Simulation summary

* tetragonal P42/nmc Hf₀.₅Zr₀.₅O₂ with Te substituting 12.5% of the cations, cell and ions relaxed to zero stress, single Hf₁₄Zr₁₄Te₄O₆₄ SQS cell: r2SCAN+rVV10 (remark: this method missed its lab check; the tetragonal cell is distorted, and is tetragonal only on average; the cell is held, and may deform if free; functionals disagree widely) mean static dielectric constant at fixed strain 50.5, minimum principal static dielectric constant (clamped, constant strain) 26.8, intermediate principal static κ at fixed strain 52.8, greatest principal value of the static relative permittivity tensor at zero strain change 71.8
* Pca2₁ ZrO₂ with 6.25% Ti on the cation sites, (111) growth plane, +1% biaxial strain, disorder represented by a single quasi-random Zr₃₀Ti₂O₆₄ supercell: GGA-PBEsol (remark: not checked against measurements) mean static dielectric constant at fixed strain 30.2, out-of-plane static relative permittivity of the film, strain-clamped 29.2, orientationally averaged ε_∞ 5.62, ε_11^S (static, a = long axis) 24.7, ε_22^S (static) 33.0, static k value along the polar c axis at fixed strain 32.7
* Pca2₁ Hf₀.₅Zr₀.₅O₂ with 12.5% C on the cation sites, cell and ions relaxed to zero stress, single Hf₁₄Zr₁₄C₄O₆₄ SQS cell: GGA-PBEsol (remark: linear only in small fields) mean static dielectric constant at fixed strain 28.4, ε_11^S (static, a = long axis) 19.4, ε_22^S (static) 26.7, static k value along the polar c axis at fixed strain 39.1
* polar Pca2₁ ZrO₂ containing Co on 3.12% of cation sites together with compensating O-site vacancies on 1.56% of O sites, cell and ions relaxed to zero stress, single Zr₃₁CoO₆₃ SQS cell: LDA (remark: the gap is narrow, which makes responses unsure) mean static dielectric constant at fixed strain 24.8, ε_11^S (static, a = long axis) 21.3, ε_22^S (static) 26.4, static k value along the polar c axis at fixed strain 26.7